Calculated properties

With RPBE + transition-state theory with a kT/h prefactor, we obtain for ordinary Si–O bond in the vicinity of the interface of amorphous SiO₂ on amorphous InGaZnO₄ (0.1 Å into the amorphous InGaZnO4 from interface 2, total charge 0, reaction: Si-O + HF → Si-F + H-O) (remark: one path at one site in one model; may include a change elsewhere in the stack; not checked against measurements) a base-10 logarithm of the zero-point-corrected forward rate in s⁻¹ at 125 °C of -2.8, a base-10 logarithm of the zero-point-corrected forward rate in s⁻¹ at 400 °C of 3.9, a common logarithm of the zero-point-corrected back-reaction rate in s⁻¹ at 125 °C of 0.2 and a common logarithm of the zero-point-corrected back-reaction rate in s⁻¹ at 400 °C of 5.6.

With r2SCAN+rVV10 + transition-state theory with a kT/h prefactor, we obtain for an O vacancy near the interface of amorphous Al2O3 on amorphous InGaZn4O7 (6.4 Å into the amorphous InGaZn4O7 from interface 1, total charge 0, reaction: the O vacancy + H2 → 2 H on its cations) (remark: one path at one site in one model; not checked against measurements) a base-10 logarithm of the zero-point-corrected forward rate in s⁻¹ at 125 °C of 2.4, a base-10 logarithm of the zero-point-corrected forward rate in s⁻¹ at 400 °C of 6.9, a common logarithm of the zero-point-corrected back-reaction rate in s⁻¹ at 125 °C of -1.3 and a common logarithm of the zero-point-corrected back-reaction rate in s⁻¹ at 400 °C of 4.7.

With r2SCAN+rVV10 + transition-state theory with a kT/h prefactor, we obtain for an N DB with three Ga back bonds near the SiO₂/GaN interfaces on the polar faces (0.8 Å into the GaN from interface 2, the N face, (000-1), of GaN against SiO2, total charge 0, reaction: N• + H2 → N-H + H) (remark: one path at one site in one model; a higher saddle may be missing; not checked against measurements) a base-10 logarithm of the zero-point-corrected forward rate in s⁻¹ at 125 °C of 4.5, a base-10 logarithm of the zero-point-corrected forward rate in s⁻¹ at 400 °C of 8.2, a common logarithm of the zero-point-corrected back-reaction rate in s⁻¹ at 125 °C of 0.5 and a common logarithm of the zero-point-corrected back-reaction rate in s⁻¹ at 400 °C of 5.8.

Calculations on a Si dangling bond (backed by two Si and one Ge, a model of the Pb1 centre) near the interface of SiO₂ on strained Si₀.₇₅Ge₀.₂₅(001), lattice-matched in-plane to Si (1.0 Å into the Si0.75Ge0.25 from interface 1, total charge 0, reaction: Si• + H2O → Si-OH + H) with r2SCAN+rVV10 + transition-state theory with a kT/h prefactor (remark: one path at one site in one model; the released atom ends up bonded, not free; an end point may not be fully relaxed; not checked against measurements) yield a base-10 logarithm of the zero-point-corrected forward rate in s⁻¹ at 125 °C of -9.2, a base-10 logarithm of the zero-point-corrected forward rate in s⁻¹ at 400 °C of 0.1, a common logarithm of the zero-point-corrected back-reaction rate in s⁻¹ at 125 °C of -9.7 and a common logarithm of the zero-point-corrected back-reaction rate in s⁻¹ at 400 °C of -0.2.

Calculations on a regular O atom near the interface of amorphous HfO2 on amorphous In3GaZn2O8 (1.1 Å into the amorphous HfO2 from interface 1, total charge +1, reaction: O-H → H on another O, sought towards the channel's middle) with HSE06 + transition-state theory with a kT/h prefactor (remark: one path at one site in one model; not checked against measurements) yield a base-10 logarithm of the zero-point-corrected forward rate in s⁻¹ at 125 °C of 0.4, a base-10 logarithm of the zero-point-corrected forward rate in s⁻¹ at 400 °C of 5.8, a common logarithm of the zero-point-corrected back-reaction rate in s⁻¹ at 125 °C of 8.6 and a common logarithm of the zero-point-corrected back-reaction rate in s⁻¹ at 400 °C of 10.6.

With HSE06 + transition-state theory with a kT/h prefactor, we obtain for a 2Si+1Ga-backed N dangling-bond trap near Si₃N₄ on polar-face GaN (1.3 Å into the amorphous Si3N4 from interface 1, the Ga face, (0001), of GaN against Si3N4, total charge +1, reaction: N-H + H on an anion → bare N + H2) (remark: one path at one site in one model; the bonds that change differ from those named; more than one step, with one saddle converged; a lower spin state wasn't relaxed; no saddle lies above both ends; not checked against measurements) a base-10 logarithm of the zero-point-corrected forward rate in s⁻¹ at 125 °C of -50.6 and a base-10 logarithm of the zero-point-corrected forward rate in s⁻¹ at 400 °C of -24.4.

Calculations on a Si dangling bond (backed by three Si, a centre of the Pb family) near the interface of HfO₂/SiO₂ stack on Si(110) (0.7 Å into the Si from interface 1, the upper (110) face of Si against SiO2, total charge 0, reaction: Si• + H2 → Si-H + H) with HISS + transition-state theory with a kT/h prefactor (remark: one path at one site in one model; an end point may not be fully relaxed; the same calculation in HSE06 missed its lab check) yield a base-10 logarithm of the zero-point-corrected forward rate in s⁻¹ at 125 °C of 1.9 and a base-10 logarithm of the zero-point-corrected forward rate in s⁻¹ at 400 °C of 6.6.

Calculations on a 2Al+1Ga-backed N dangling-bond trap near Si₃N₄ on polar-face Al₀.₂₅Ga₀.₇₅N (0.8 Å into the Al0.25Ga0.75N from interface 2, the N face, (000-1), of Al0.25Ga0.75N against Si3N4, total charge 0, reaction: N-H + H′2 → N-H′ + HH′) with r2SCAN+rVV10 + transition-state theory with a kT/h prefactor (remark: one path at one site in one model; an end point may not be fully relaxed; more than one step, with one saddle converged; not checked against measurements) yield a base-10 logarithm of the zero-point-corrected forward rate in s⁻¹ at 125 °C of 4.2 and a base-10 logarithm of the zero-point-corrected forward rate in s⁻¹ at 400 °C of 8.0.

With RPBE + transition-state theory with a kT/h prefactor, we obtain for a regular B-N bond near the interface of h-BN on monolayer WSe2 (1.9 Å into the h-BN from interface 1, total charge 0, reaction: among the atoms of B-N + H2, a step that breaks H-H and forms B-H and N-H) (remark: one path at one site in one model; a more direct path may be much lower; may include a change elsewhere in the stack; not checked against measurements) a base-10 logarithm of the zero-point-corrected forward rate in s⁻¹ at 125 °C of -9.8, a base-10 logarithm of the zero-point-corrected forward rate in s⁻¹ at 400 °C of -0.3, a common logarithm of the zero-point-corrected back-reaction rate in s⁻¹ at 125 °C of 8.4 and a common logarithm of the zero-point-corrected back-reaction rate in s⁻¹ at 400 °C of 10.5.

Calculations on ordinary oxygen site in the vicinity of the interface of amorphous Al₂O₃ on amorphous InGa₃Zn₂O₈ (0.3 Å into the amorphous InGa3Zn2O8 from interface 1, total charge +1, reaction: O-H → H on another O, sought towards the channel's middle) with r2SCAN + transition-state theory with a kT/h prefactor (remark: one path at one site in one model; not checked against measurements) yield a base-10 logarithm of the zero-point-corrected forward rate in s⁻¹ at 125 °C of 10.3, a base-10 logarithm of the zero-point-corrected forward rate in s⁻¹ at 400 °C of 11.6, a common logarithm of the zero-point-corrected back-reaction rate in s⁻¹ at 125 °C of 6.0 and a common logarithm of the zero-point-corrected back-reaction rate in s⁻¹ at 400 °C of 9.0.

Calculations on an undercoordinated C atom with three Si neighbours near the interface of 4H-SiC/SiO₂ on the polar faces of the 4H-SiC (0.8 Å into the 4H-SiC from interface 2, the C face, (000-1), of 4H-SiC against SiO2, total charge 0, reaction: C• + H2 → C-H + H) with r2SCAN+rVV10 + transition-state theory with a kT/h prefactor (remark: one path at one site in one model; the same calculation in HSE06 missed its lab check) yield a base-10 logarithm of the zero-point-corrected forward rate in s⁻¹ at 125 °C of 5.3, a base-10 logarithm of the zero-point-corrected forward rate in s⁻¹ at 400 °C of 8.6, a common logarithm of the zero-point-corrected back-reaction rate in s⁻¹ at 125 °C of 7.7 and a common logarithm of the zero-point-corrected back-reaction rate in s⁻¹ at 400 °C of 10.0.

Calculations on ordinary Hf–O bond in the vicinity of the interface of amorphous HfO₂ on amorphous InGa₃Zn₂O₈ (1.6 Å into the amorphous HfO2 from interface 2, total charge 0, reaction: Hf-O + H2 → Hf-H + H-O) with r2SCAN+rVV10 + transition-state theory with a kT/h prefactor (remark: one path at one site in one model; not checked against measurements) yield a base-10 logarithm of the zero-point-corrected forward rate in s⁻¹ at 125 °C of 2.1, a base-10 logarithm of the zero-point-corrected forward rate in s⁻¹ at 400 °C of 6.7, a common logarithm of the zero-point-corrected back-reaction rate in s⁻¹ at 125 °C of 10.5 and a common logarithm of the zero-point-corrected back-reaction rate in s⁻¹ at 400 °C of 11.7.